BaSrO₂ (P4/mmm), (110) surface, 10.7-Å-thick slab
functional: PBE0@PBE
calculated energy band gap: 3.93 eV